Simulation summary

We ran r²SCAN on La4MgCo (C2/c) and found that its resistivity times mean free path along worst axis is 36.6 ×10⁻¹⁶ Ω m² and its spin polarisation of current is 3 %.
We ran r²SCAN on monoclinic Zr₃La₂Si₄ (P2₁/c) and found that its resistivity times mean free path along worst axis is 32.0 ×10⁻¹⁶ Ω m² and its spin polarisation of current is 16 %.
We ran r²SCAN+rVV10 on La4BiTe2S (P2/m) and found that its resistivity times mean free path along worst axis is 39.8 ×10⁻¹⁶ Ω m².
We ran r²SCAN+rVV10 on orthorhombic IrLa₄Se₃ (Cmmm) and found that its resistivity times mean free path along worst axis is 30.0 ×10⁻¹⁶ Ω m².
When tetragonal Pd₃La₂GeSi₄ (P4̄m2) is calculated with r²SCAN, the resistivity times mean free path along worst axis is 41.4 ×10⁻¹⁶ Ω m².
When La8In3 (C2/m) is calculated with r²SCAN, the resistivity times mean free path along worst axis is 39.1 ×10⁻¹⁶ Ω m².
When rhombohedral Ir₃Nb₂Mg₂ (R3̄m) is calculated with r²SCAN, the resistivity times mean free path along worst axis is 24.3 ×10⁻¹⁶ Ω m².
When hexagonal Nb₈K₃O₂₁ (P6₃/mcm) is calculated with r²SCAN, the resistivity times mean free path along worst axis is 68.3 ×10⁻¹⁶ Ω m².
We ran r²SCAN on rhombohedral InNi₆Sc₁₃ (R3̄m) and found that its resistivity times mean free path along worst axis is 53.8 ×10⁻¹⁶ Ω m².
We ran r²SCAN on monoclinic MnTa₅ (C2/m) and found that its resistivity times mean free path along worst axis is 13.6 ×10⁻¹⁶ Ω m².
We ran r²SCAN on orthorhombic FeZr₂Y (Immm) and found that its resistivity times mean free path along worst axis is 28.9 ×10⁻¹⁶ Ω m².
When hexagonal AuAgPd₃Sr (P6̄m2) is calculated with r²SCAN, the resistivity times mean free path along worst axis is 21.0 ×10⁻¹⁶ Ω m².
When orthorhombic AuAgPd₂ (Imma) is calculated with r²SCAN, the resistivity times mean free path along worst axis is 12.9 ×10⁻¹⁶ Ω m².
When orthorhombic In₃ZnLa₂ (Fmmm) is calculated with r²SCAN, the resistivity times mean free path along worst axis is 26.6 ×10⁻¹⁶ Ω m².
When tetragonal Cu₁₂Sr (I4/mmm) is calculated with r²SCAN, the resistivity times mean free path along worst axis is 16.1 ×10⁻¹⁶ Ω m².
When Co₃Mo₂Si Laves phase is calculated with r²SCAN, the resistivity times mean free path along worst axis is 14.5 ×10⁻¹⁶ Ω m² and the spin polarisation of current is 2 %.
We ran r²SCAN on rhombohedral Zn₁₅Mg₂Sr₂ (R3̄m) and found that its resistivity times mean free path along worst axis is 16.7 ×10⁻¹⁶ Ω m².
We ran r²SCAN on monoclinic Ga₃Pd₂La₂ (C2/m) and found that its resistivity times mean free path along worst axis is 21.9 ×10⁻¹⁶ Ω m².
When Ca2Zn3Ga (Cm) is calculated with r²SCAN, the resistivity times mean free path along worst axis is 30.4 ×10⁻¹⁶ Ω m².
When C14 Ni₃Nb₂Si is calculated with r²SCAN, the resistivity times mean free path along worst axis is 19.0 ×10⁻¹⁶ Ω m² and the spin polarisation of current is 6 %.
When tetragonal Au₅PdCa (I4̄m2) is calculated with r²SCAN, the resistivity times mean free path along worst axis is 25.4 ×10⁻¹⁶ Ω m².
When trigonal Al₂ErGe₂ (P3̄m1) is calculated with r²SCAN, the resistivity times mean free path along worst axis is 94.2 ×10⁻¹⁶ Ω m².
We ran r²SCAN on monoclinic MoTa₃Ti (Cm) and found that its resistivity times mean free path along worst axis is 10.1 ×10⁻¹⁶ Ω m².
When rhombohedral WBiO₂ (R3̄m) is calculated with r²SCAN+U, the resistivity times mean free path along worst axis is 244 ×10⁻¹⁶ Ω m².
When tetragonal Sn₉MgLa₂ (P4/mmm) is calculated with r²SCAN, the resistivity times mean free path along worst axis is 14.2 ×10⁻¹⁶ Ω m².
We ran r²SCAN on hexagonal Rh₆BaAs₄ (P6̄m2) and found that its resistivity times mean free path along worst axis is 19.3 ×10⁻¹⁶ Ω m².
We ran r²SCAN on hexagonal NbHfCAs (P6̄m2) and found that its resistivity times mean free path along worst axis is 54.7 ×10⁻¹⁶ Ω m².
We ran r²SCAN on tetragonal GaCr₂V₃ (P4/mmm) and found that its resistivity times mean free path along worst axis is 167 ×10⁻¹⁶ Ω m².
When monoclinic Ga₃Ti₇ (C2/m) is calculated with r²SCAN, the resistivity times mean free path along worst axis is 52.7 ×10⁻¹⁶ Ω m².
We ran r²SCAN on tetragonal Pd₃IrNi₄ (I4/mmm) and found that its resistivity times mean free path along worst axis is 11.4 ×10⁻¹⁶ Ω m² and its spin polarisation of current is 44 %.
When orthorhombic Zr₂CrLaN₄ (Cmcm) is calculated with r²SCAN, the resistivity times mean free path along worst axis is 111 ×10⁻¹⁶ Ω m².
When hexagonal Ni₂AsS₂ (P6₃/mmc) is calculated with r²SCAN+rVV10, the resistivity times mean free path along worst axis is 36.9 ×10⁻¹⁶ Ω m².